Calculated properties

Within rev-vdW-DF2, the reaction Ni(acac)2(g) + 23 O3(g) → Ni(s) + 10 CO2(g) + 23 O2(g) + 7 H2O(g) (acac: acetylacetonate) (remark: this method missed its lab check, putting depositions too far uphill) is found to have a reaction energy without zero-point or thermal corrections of -77.29 eV, a reaction free energy at 200 °C with each gas at 1 bar of -88.03 eV, a reaction free energy at 300 °C with each gas at 1 bar of -90.32 eV and a reaction free energy at 400 °C with each gas at 1 bar of -92.56 eV.
Within r²SCAN+rVV10//rev-vdW-DF2, the reaction of 5 Ti(C6H6)2 with 6 Si2Cl6, both gaseous, to give solid Ti5Si3 plus 10 C6H6 and 9 SiCl4 in the gas phase (remark: this method missed its lab check, putting depositions too far uphill) is found to have a reaction energy without zero-point or thermal corrections of -6.47 eV, a reaction free energy at 200 °C with each gas at 1 bar of -11.28 eV, a reaction free energy at 300 °C with each gas at 1 bar of -12.25 eV and a reaction free energy at 400 °C with each gas at 1 bar of -13.19 eV.
Within r²SCAN+rVV10//rev-vdW-DF2, the reaction MoCl4(g) + 8 SiH2I2(g) → MoSi2(s) + 4 SiI4(g) + 2 SiCl2(g) + 8 H2(g) (remark: this method missed its lab check, putting depositions too far uphill) is found to have a reaction energy without zero-point or thermal corrections of -0.63 eV, a reaction free energy at 200 °C with each gas at 1 bar of -2.89 eV, a reaction free energy at 300 °C with each gas at 1 bar of -3.29 eV and a reaction free energy at 400 °C with each gas at 1 bar of -3.71 eV.
Within r²SCAN+rVV10//rev-vdW-DF2, the reaction Sc(Me-amd)Cp2(g) + SiH3Cl(g) → ScSi(s) + 5/2 CpH(g) + 3/2 HCN(g) + 9/4 H2(g) + 1/4 N2(g) + HCl(g) (Me-amd: N,N'-dimethylacetamidinate) (remark: this method missed its lab check, putting depositions too far uphill) is found to have a reaction energy without zero-point or thermal corrections of 7.32 eV, a reaction free energy at 200 °C with each gas at 1 bar of 3.14 eV, a reaction free energy at 300 °C with each gas at 1 bar of 2.40 eV and a reaction free energy at 400 °C with each gas at 1 bar of 1.66 eV.
the reaction MoCl5(g) + 5/6 Al(CH3)3(g) → Mo(s) + 5/6 AlCl3(g) + 5/2 CH3Cl(g) was studied in RPBE//rev-vdW-DF2 (remark: this method missed its lab check, putting depositions too far uphill), where its reaction energy without zero-point or thermal corrections equals -1.33 eV, its reaction free energy at 200 °C with each gas at 1 bar equals -2.00 eV, its reaction free energy at 300 °C with each gas at 1 bar equals -2.14 eV and its reaction free energy at 400 °C with each gas at 1 bar equals -2.28 eV.
Within optB88-vdW//rev-vdW-DF2, the reaction 7 AlH3(N(CH3)3)(g) + 3 [CuI]3(g) → Cu9Al4(s) + 3 AlI3(g) + 7 N(CH3)3(g) + 21/2 H2(g) (remark: this method missed its lab check, putting depositions too far uphill) is found to have a reaction energy without zero-point or thermal corrections of -8.45 eV, a reaction free energy at 200 °C with each gas at 1 bar of -14.34 eV, a reaction free energy at 300 °C with each gas at 1 bar of -15.47 eV and a reaction free energy at 400 °C with each gas at 1 bar of -16.63 eV.
the formation of solid ZrSi2 from ZrF4(g) and 3 SiH3CH3(g) with release of SiF4(g), 3 H2(g) and 3 CH4(g) was studied in RPBE//rev-vdW-DF2 (remark: this method missed its lab check, putting depositions too far uphill), where its reaction energy without zero-point or thermal corrections equals -1.03 eV, its reaction free energy at 200 °C with each gas at 1 bar equals -2.07 eV, its reaction free energy at 300 °C with each gas at 1 bar equals -2.30 eV and its reaction free energy at 400 °C with each gas at 1 bar equals -2.54 eV.
Within optB88-vdW//rev-vdW-DF2, the reaction WBr5(g) + 5/2 chd(g) → W(s) + 5/2 C6H6(g) + 5 HBr(g) (chd: 1,3-cyclohexadiene) (remark: this method missed its lab check, putting depositions too far uphill) is found to have a reaction energy without zero-point or thermal corrections of 0.74 eV, a reaction free energy at 200 °C with each gas at 1 bar of -2.22 eV, a reaction free energy at 300 °C with each gas at 1 bar of -2.72 eV and a reaction free energy at 400 °C with each gas at 1 bar of -3.22 eV.
Within optB88-vdW//rev-vdW-DF2, the reaction Hf(CH3O)(MeCp)2(CH3)(g) + 1/2 Si2H6(g) → HfSi(s) + 2 cyclo[C(CH2)CHCHCHCH](g) + HCHO(g) + 5/2 H2(g) + CH4(g) (remark: this method missed its lab check, putting depositions too far uphill) is found to have a reaction energy without zero-point or thermal corrections of 5.07 eV, a reaction free energy at 200 °C with each gas at 1 bar of 1.39 eV, a reaction free energy at 300 °C with each gas at 1 bar of 0.74 eV and a reaction free energy at 400 °C with each gas at 1 bar of 0.08 eV.
the reaction Ni(tmeda)Cl2(g) → Ni(s) + 5/2 C(s) + N2(g) + 7/2 CH4(g) + 2 HCl(g) (tmeda: tetramethylethylenediamine) was studied in rev-vdW-DF2 (remark: this method missed its lab check, putting depositions too far uphill), where its reaction energy without zero-point or thermal corrections equals -0.95 eV, its reaction free energy at 200 °C with each gas at 1 bar equals -5.45 eV, its reaction free energy at 300 °C with each gas at 1 bar equals -6.25 eV and its reaction free energy at 400 °C with each gas at 1 bar equals -7.05 eV.
the reaction 3 Mo(C6H6)2(g) + 6 SiH2Cl2(g) → Mo3Si(s) + 6 C6H6(g) + SiCl4(g) + 4 SiCl2(g) + 6 H2(g) was studied in optB88-vdW//rev-vdW-DF2 (remark: this method missed its lab check, putting depositions too far uphill), where its reaction energy without zero-point or thermal corrections equals -0.31 eV.
the reaction Cu(hfac)(vtms)(g) + 2 Al(CH3CH(CH2)CH3)3(g) → CuAl2(s) + vtms(g) + 3/5 CF2CCHCCF(g) + 11/10 CH3CH(CH3)CH3(g) + 49/10 CH3C(CH2)CH3(g) + 2 CO(g) + 21/5 HF(g) (hfac: hexafluoroacetylacetonate, vtms: vinyltrimethylsilane, SiC5H12) was studied in r²SCAN+rVV10//rev-vdW-DF2 (remark: this method missed its lab check, putting depositions too far uphill), where its reaction energy without zero-point or thermal corrections equals 6.39 eV, its reaction free energy at 200 °C with each gas at 1 bar equals -2.55 eV, its reaction free energy at 300 °C with each gas at 1 bar equals -4.27 eV and its reaction free energy at 400 °C with each gas at 1 bar equals -5.98 eV.
Within r²SCAN+rVV10//rev-vdW-DF2, the reaction 1/2 [Cu(Me-amd)]2(g) + 2 [AlH(CH3)2]2(g) → CuAl(s) + Al(Me-amd)(CH3)2(g) + 2 Al(CH3)3(g) + 2 H2(g) (Me-amd: N,N'-dimethylacetamidinate) (remark: this method missed its lab check, putting depositions too far uphill) is found to have a reaction energy without zero-point or thermal corrections of -1.22 eV, a reaction free energy at 200 °C with each gas at 1 bar of -3.10 eV, a reaction free energy at 300 °C with each gas at 1 bar of -3.46 eV and a reaction free energy at 400 °C with each gas at 1 bar of -3.82 eV.
Within rev-vdW-DF2, the reaction TiF4(g) + 8 SiH2I2(g) → TiSi2(s) + 4 SiI4(g) + 2 SiF2(g) + 8 H2(g) (remark: this method missed its lab check, putting depositions too far uphill) is found to have a reaction energy without zero-point or thermal corrections of 1.45 eV, a reaction free energy at 200 °C with each gas at 1 bar of -0.94 eV, a reaction free energy at 300 °C with each gas at 1 bar of -1.37 eV and a reaction free energy at 400 °C with each gas at 1 bar of -1.82 eV.
the reaction 3 HfCpCl3(g) + 21/4 N2H4(g) → Hf3N4(s) + 3 CpH(g) + 3/2 H2(g) + 9/4 N2(g) + 9 HCl(g) + 2 NH3(g) was studied in rev-vdW-DF2 (remark: this method missed its lab check, putting depositions too far uphill), where its reaction energy without zero-point or thermal corrections equals 1.91 eV, its reaction free energy at 200 °C with each gas at 1 bar equals -5.52 eV, its reaction free energy at 300 °C with each gas at 1 bar equals -6.69 eV and its reaction free energy at 400 °C with each gas at 1 bar equals -7.88 eV.
the reaction Ti(N(CH3)2)4(g) + SiH3CH3(g) → TiSi(s) + 4 CH3NCH2(g) + 3 H2(g) + CH4(g) was studied in optB88-vdW//rev-vdW-DF2 (remark: this method missed its lab check, putting depositions too far uphill), where its reaction energy without zero-point or thermal corrections equals 4.90 eV, its reaction free energy at 200 °C with each gas at 1 bar equals 0.45 eV, its reaction free energy at 300 °C with each gas at 1 bar equals -0.34 eV and its reaction free energy at 400 °C with each gas at 1 bar equals -1.14 eV.
Within RPBE//rev-vdW-DF2, the reaction 5 MoF5(g) + 34/3 SiH3CH3(g) → Mo5Si3(s) + 25/3 SiF3CH3(g) + 31/2 H2(g) + 3 CH4(g) (remark: this method missed its lab check, putting depositions too far uphill) is found to have a reaction energy without zero-point or thermal corrections of -31.52 eV, a reaction free energy at 200 °C with each gas at 1 bar of -35.48 eV, a reaction free energy at 300 °C with each gas at 1 bar of -36.25 eV and a reaction free energy at 400 °C with each gas at 1 bar of -37.06 eV.
the reaction Al(CH3CH(CH2)CH3)3(g) + 1/3 [CuI]3(g) → Cu(s) + Al(CH3CH(CH2)CH3)2I(g) + CH3C(CH2)CH3(g) + 1/2 H2(g) was studied in r²SCAN+rVV10//rev-vdW-DF2 (remark: this method missed its lab check, putting depositions too far uphill), where its reaction energy without zero-point or thermal corrections equals -0.35 eV, its reaction free energy at 200 °C with each gas at 1 bar equals -1.30 eV, its reaction free energy at 300 °C with each gas at 1 bar equals -1.47 eV and its reaction free energy at 400 °C with each gas at 1 bar equals -1.64 eV.
Within optB88-vdW//rev-vdW-DF2, the reaction ZrCl4(g) + 13/6 [AlCl3]2(g) + 13/2 H2(g) → ZrAl3(s) + 4/3 AlCl3(g) + 13 HCl(g) (remark: this method missed its lab check, putting depositions too far uphill) is found to have a reaction energy without zero-point or thermal corrections of 16.46 eV, a reaction free energy at 200 °C with each gas at 1 bar of 13.13 eV, a reaction free energy at 300 °C with each gas at 1 bar of 12.45 eV and a reaction free energy at 400 °C with each gas at 1 bar of 11.78 eV.
the reaction Co(Me-amd)2(g) + 4 Zn(C2H5)2(g) → Co(s) + 4 Zn(g) + 10 C2H4(g) + 4 HCN(g) + 7 H2(g) (Me-amd: N,N'-dimethylacetamidinate) was studied in r²SCAN+rVV10//rev-vdW-DF2 (remark: this method missed its lab check, putting depositions too far uphill), where its reaction energy without zero-point or thermal corrections equals 18.48 eV, its reaction free energy at 200 °C with each gas at 1 bar equals 3.77 eV, its reaction free energy at 300 °C with each gas at 1 bar equals 1.16 eV and its reaction free energy at 400 °C with each gas at 1 bar equals -1.44 eV.
the reaction Rh(acac)3(g) + 15/16 Si2H6(g) → Rh(s) + 15/8 SiH3OC(CH3)(CHC(CH3)(O))(g) + 9/8 CHCOH(g) + 1.406 C2H4(g) + 9/16 CO2(g) (acac: acetylacetonate) was studied in r²SCAN+rVV10//rev-vdW-DF2 (remark: this method missed its lab check, putting depositions too far uphill), where its reaction energy without zero-point or thermal corrections equals 3.90 eV, its reaction free energy at 200 °C with each gas at 1 bar equals 1.12 eV, its reaction free energy at 300 °C with each gas at 1 bar equals 0.59 eV and its reaction free energy at 400 °C with each gas at 1 bar equals 0.06 eV.
the reaction 2 Co(s) + B2H6(g) → 2 CoB(s) + 3 H2(g) was studied in optB88-vdW//rev-vdW-DF2 (remark: not checked against measurements), where its reaction energy without zero-point or thermal corrections equals -1.36 eV, its reaction free energy at 200 °C with each gas at 1 bar equals -2.67 eV, its reaction free energy at 300 °C with each gas at 1 bar equals -2.87 eV and its reaction free energy at 400 °C with each gas at 1 bar equals -3.08 eV.
the reaction Ru(cymene)(tmm)(g) + 14 HCHO(g) → Ru(s) + 7 C2H2(g) + 14 CO(g) + 17 H2(g) (cymene: p-cymene, tmm: trimethylenemethane) was studied in optB88-vdW//rev-vdW-DF2 (remark: this method missed its lab check, putting depositions too far uphill), where its reaction energy without zero-point or thermal corrections equals 21.85 eV, its reaction free energy at 200 °C with each gas at 1 bar equals 3.15 eV, its reaction free energy at 300 °C with each gas at 1 bar equals 0.02 eV and its reaction free energy at 400 °C with each gas at 1 bar equals -3.15 eV.
the reaction Ni(Me-amd)2(g) + 3 Al(CH3)3(g) → NiAl(s) + 2 Al(Me-amd)(CH3)2(g) + 5 CH3(g) (Me-amd: N,N'-dimethylacetamidinate) was studied in r²SCAN+rVV10//rev-vdW-DF2 (remark: this method missed its lab check, putting depositions too far uphill), where its reaction energy without zero-point or thermal corrections equals 2.67 eV, its reaction free energy at 200 °C with each gas at 1 bar equals 0.50 eV, its reaction free energy at 300 °C with each gas at 1 bar equals 0.13 eV and its reaction free energy at 400 °C with each gas at 1 bar equals -0.25 eV.
Within r²SCAN+rVV10//rev-vdW-DF2, the reaction TaH3Cp2(g) + 4 SiHCl3(g) + 13/6 H2(g) → TaSi2(s) + 10/3 CH3CCH(g) + 2 SiCl2(g) + 8 HCl(g) (remark: this method missed its lab check, putting depositions too far uphill) is found to have a reaction energy without zero-point or thermal corrections of 14.07 eV, a reaction free energy at 200 °C with each gas at 1 bar of 8.97 eV, a reaction free energy at 300 °C with each gas at 1 bar of 7.94 eV and a reaction free energy at 400 °C with each gas at 1 bar of 6.91 eV.
Within r²SCAN+rVV10//rev-vdW-DF2, the reaction Pt(CH3)3Cp(g) + 2 CH3CH2OH(g) → Pt(s) + CpH(g) + 2 CH3CHO(g) + 3 CH4(g) (remark: this method missed its lab check, putting depositions too far uphill) is found to have a reaction energy without zero-point or thermal corrections of -1.45 eV, a reaction free energy at 200 °C with each gas at 1 bar of -3.65 eV, a reaction free energy at 300 °C with each gas at 1 bar of -4.04 eV and a reaction free energy at 400 °C with each gas at 1 bar of -4.42 eV.
the reaction NiCp(NO)(g) + 2 SiH3CH3(g) → NiSi2(s) + 3/4 CpH(g) + 5/8 C2H2(g) + HCN(g) + CO(g) + 41/8 H2(g) was studied in optB88-vdW//rev-vdW-DF2 (remark: this method missed its lab check, putting depositions too far uphill), where its reaction energy without zero-point or thermal corrections equals 2.25 eV, its reaction free energy at 200 °C with each gas at 1 bar equals -1.67 eV, its reaction free energy at 300 °C with each gas at 1 bar equals -2.35 eV and its reaction free energy at 400 °C with each gas at 1 bar equals -3.04 eV.
Within RPBE//rev-vdW-DF2, the reaction Co(tmeda)Cl2(g) + 5/2 Al(CH3)2Cl(g) → CoAl(s) + 3/2 AlCl3(g) + 9/2 C2H2(g) + 2 HCN(g) + 10 H2(g) (tmeda: tetramethylethylenediamine) (remark: this method missed its lab check, putting depositions too far uphill) is found to have a reaction energy without zero-point or thermal corrections of 14.07 eV, a reaction free energy at 200 °C with each gas at 1 bar of 2.67 eV, a reaction free energy at 300 °C with each gas at 1 bar of 0.80 eV and a reaction free energy at 400 °C with each gas at 1 bar of -1.09 eV.
the reaction TiCpCl3(g) + 1/2 H2(g) + NH3(g) → TiN(s) + CpH(g) + 3 HCl(g) was studied in rev-vdW-DF2 (remark: this method missed its lab check, putting depositions too far uphill), where its reaction energy without zero-point or thermal corrections equals 1.88 eV, its reaction free energy at 200 °C with each gas at 1 bar equals 0.72 eV, its reaction free energy at 300 °C with each gas at 1 bar equals 0.53 eV and its reaction free energy at 400 °C with each gas at 1 bar equals 0.35 eV.
Within optB88-vdW//rev-vdW-DF2, the reaction 3.362 W(s) + CH3CH(CH3)OH(g) → 0.02128 W17O47(s) + 3 WC(s) + 4 H2(g) (remark: not checked against measurements) is found to have a reaction energy without zero-point or thermal corrections of -1.20 eV, a reaction free energy at 200 °C with each gas at 1 bar of -3.46 eV, a reaction free energy at 300 °C with each gas at 1 bar of -3.74 eV and a reaction free energy at 400 °C with each gas at 1 bar of -4.03 eV.
the reaction 4 Ni2Al3(s) + [Al(N(CH3)2)3]2(g) → 8 NiAl(s) + 6 AlN(s) + 3 C(s) + 9 CH4(g) was studied in rev-vdW-DF2 (remark: this method missed its lab check, putting depositions too far uphill), where its reaction energy without zero-point or thermal corrections equals -16.70 eV, its reaction free energy at 200 °C with each gas at 1 bar equals -22.25 eV, its reaction free energy at 300 °C with each gas at 1 bar equals -23.23 eV and its reaction free energy at 400 °C with each gas at 1 bar equals -24.19 eV.
the reaction 6 Mo2N(s) + (CH3)2NNH2(g) → 2 Mo2C(s) + 8 MoN(s) + 4 H2(g) was studied in optB88-vdW//rev-vdW-DF2 (remark: not checked against measurements), where its reaction energy without zero-point or thermal corrections equals -3.21 eV, its reaction free energy at 200 °C with each gas at 1 bar equals -5.23 eV, its reaction free energy at 300 °C with each gas at 1 bar equals -5.47 eV and its reaction free energy at 400 °C with each gas at 1 bar equals -5.71 eV.